Q: What does DFT-HSE06 give for CsHg2ScCl6 (C2/m, No. 12)?
A: The calculated minimum vertical gap between the valence and conduction bands is 3.60 eV.

Q: What does DFT-HSE06 give for rhombohedral Sb2Te3?
A: The calculated minimum vertical gap between the valence and conduction bands is 0.26 eV.

Task: estimate the DFT-r2SCAN result for TiOF2 (C2).
Answer: net spin moment 0.0 μ_B/atom

Task: estimate the DFT (LDA) result for Zr2TiTc2 (I4/mmm).
Answer: average volume per atom 16 Å³ per atom